{"formula": "ordered Hf0.25Zr0.75O2", "sg": "No. 111", "case": "biaxially strained by -1% in the (110) plane", "xc": "PBEsol", "remark": "without LO-TO splitting", "ω_max(Γ) [cm^-1]": 710}
{"formula": "FeB-type TiSi", "sg": "Pnma", "case": "+1.5% uniaxial strain along [100]", "xc": "PET-MAD-S 1.6 (machine-learned potential)", "volume per atom [Å³/atom]": 14.9}
{"formula": "ordered W0.25Mo0.75S1.5Se0.5", "sg": "No. 25", "case": "shear strain of +1.2% between the [100] and [001] directions", "xc": "PBE+D3(BJ)", "E(ε) − E(0) [meV/atom]": 0.698, "stress in shear [GPa]": 1.035}
{"formula": "ZnCdGa4Se8", "sg": "C2", "xc": "PBEsol", "mass density [g/cm³]": 5.291, "average nearest-neighbor distance [Å]": 2.420, "unit cell dimension a [Å]": 7.881, "b lattice parameter [Å]": 10.93, "unit cell dimension c [Å]": 7.933, "conventional-cell β [°]": 90.29}
{"formula": "elpasolite Cs2NaYF6", "xc": "WC", "remark": "doubtful", "hole effective mass m_h* harmonically averaged over directions [m₀]": 5.769}
{"formula": "ordered Zr0.25Ti0.75O2", "sg": "No. 8", "case": "biaxially strained by -1.5% in the (010) plane", "xc": "PBEsol", "volume per atom [Å³/atom]": 11.9}
{"formula": "Ga1 In2 N4 Y1", "sg": "No. 6", "xc": "r2SCAN", "m_e* [m₀]": 0.14}
{"formula": "ordered Zn0.5Cd0.5Te", "sg": "No. 115", "case": "+3.6% equibiaxial strain in (001), other strain components zero", "xc": "PBE", "E(ε) − E(0) [meV/atom]": 21.64, "mean biaxial stress (tension positive) [GPa]": 2.677}
{"formula": "Ag1 Pb2", "sg": "No. 191", "xc": "PBEsol", "electronic DOS in a window of about ±0.2 eV centered on the Fermi energy [states/eV per atom]": 0.486, "avg. Fermi velocity v_F [10⁵ m/s]": 8.795}
{"formula": "O3 Sc1 Y1", "sg": "No. 156", "case": "constrained to the LaScO3 lattice", "lab value": "O3 Sc1 Y1 (phase not stated): band gap 5.8 eV (film, co-sputtered on Ge)", "xc": "PBE", "calculated band gap [eV]": 3.38}
{"formula": "B2 Ga2 N3 P1", "sg": "No. 8", "xc": "PBE", "calculated band gap [eV]": 1.05}
{"formula": "EuCaGe", "sg": "Pnma", "xc": "PBE+U", "unit cell dimension a [Å]": 8.045, "b lattice parameter [Å]": 4.941, "unit cell dimension c [Å]": 9.143}
{"formula": "paraelectric hexagonal YGaO3", "case": "under an applied pressure of 3 GPa", "xc": "PBEsol", "calculated band gap [eV]": 2.77}
{"formula": "As4 B8 N1 Sb3", "sg": "No. 156", "xc": "PBEsol", "mass density [g/cm³]": 5.534, "average nearest-neighbor distance [Å]": 2.033, "unit cell dimension a [Å]": 3.428, "unit cell dimension c [Å]": 22.57, "mean radius of the first coordination shell around the boron site [Å]": 2.098}
{"formula": "Bi3 Ge1 S7 Sb1", "sg": "No. 156", "xc": "r2SCAN", "m_e* [m₀]": 0.26}
{"formula": "GeZr3O8", "sg": "Amm2", "xc": "PBE", "remark": "doubtful", "hole effective mass m_h* harmonically averaged over directions [m₀]": 1.837}
{"formula": "B11 TiAg", "sg": "P4/nmm", "case": "+1.5% uniaxial strain along [100]", "xc": "PBEsol", "remark": "without LO-TO splitting", "ω_max(Γ) [cm^-1]": 301}
{"formula": "NaLi2CuTiSe4", "sg": "P-42m", "case": "-3% biaxial strain in the (001) plane", "xc": "PET-MAD-S 1.6 (machine-learned potential)", "volume per atom [Å³/atom]": 23.6}
{"formula": "MgZnO2", "sg": "P-4m2", "case": "+5.4% shear strain between [100] and [001]", "xc": "LDA", "E(ε) − E(0) [meV/atom]": 7.643, "stress in shear [GPa]": 3.963}
{"formula": "Nb2O5", "sg": "Cmmm", "case": "+1.2% uniaxial strain along [100]", "xc": "SevenNet-l3i5 (machine-learned potential)", "E(ε) − E(0) [meV/atom]": 1.198, "uniaxial tensile stress (negative in compression) [GPa]": 2.243}
{"formula": "La2ScAlO6", "sg": "P4/mmm", "xc": "MACE-MPA-0 (machine-learned potential)", "lowest zone-center optical phonon frequency (negative if imaginary) [cm^-1]": -94.70}
{"formula": "MAB phase Mo2AlB2", "sg": "No. 65", "xc": "SCAN", "electronic DOS in a window of about ±0.2 eV centered on the Fermi energy [states/eV per atom]": 0.390}
{"formula": "LuBiAl2O6", "sg": "Fm-3m", "case": "at 9 GPa", "xc": "PBE0@PBE", "calculated band gap [eV]": 4.85}
{"formula": "La1 O6 Pb2 Ta1", "sg": "No. 25", "xc": "HSE06", "calculated E_g^dir [eV]": 3.066}
{"formula": "CsCl-type RuSi", "xc": "LDA", "volume per atom [Å³/atom]": 12.2}
{"formula": "ordered GaP0.5As0.5", "sg": "No. 31", "xc": "PBE+D3(BJ)", "volume per atom [Å³/atom]": 21.9}
{"formula": "In2AlP2As", "sg": "P3m1", "xc": "r2SCAN", "m_e* [m₀]": 0.09}
{"formula": "Li1 Sb1 Se2", "case": "two-dimensional crystal, biaxial strain ε_∥ = +1%", "xc": "HSE06+D3(BJ)", "remark": "doubtful: the step to a band edge, which was taken from another method's bands, may not hold here", "electron affinity (EA) [eV]": 4.62}
{"formula": "PbGe2Se3", "sg": "P-3m1", "case": "+1.6% biaxial strain in the (0001) plane", "xc": "PBEsol", "volume per atom [Å³/atom]": 24.0}
{"formula": "Li2 O6 Sb1 Ta1", "sg": "No. 148", "xc": "PBEsol", "calculated E_g^dir [eV]": 3.418}
{"formula": "SbBP2", "sg": "P-3m1", "xc": "LDA", "lowest zone-center optical phonon frequency (negative if imaginary) [cm^-1]": -47.88}
{"formula": "SnGeSi", "sg": "Cm", "xc": "PBE", "volume per atom [Å³/atom]": 26.3}